DFT results

transition-state theory on optB88-vdW//r2SCAN+rVV10 (no better than guessing on published processes) predicts that the initial uptake of dichlorobis(cyclopentadienyl)hafnium after the inhibitor (dimethylamino)trimethylsilane (100 Pa; a full layer wherever it stays) on pair of bare Cu(111) and, as its reference, amorphous SiO2 with 4.1 OH/nm² (precursor pressure of 10 Pa) (remark: r2SCAN+rVV10 missed its lab check on sticking probabilities; first steps on ideal surfaces, not a film's selectivity; one patch of a glass that a learned potential made; the limits are for a further step that takes 1 s or no time; the reference surface relaxed to a lower form; the slab has a lower form; this approach missed its lab check on selectivity; uptake on Cu(111) may be too high; uptake on SiO2 may be too high) has a lower bound on the uptake rate on Cu(111) relative to that on SiO2 at 150 °C, as log10 of 20.4, a lower bound on the uptake rate on Cu(111) relative to that on SiO2 at 250 °C, as log10 of 14.7, an upper limit of log10(R_Cu(111)/R_SiO2) for uptake at 150 °C of 27.7 and an upper limit of log10(R_Cu(111)/R_SiO2) for uptake at 250 °C of 22.8.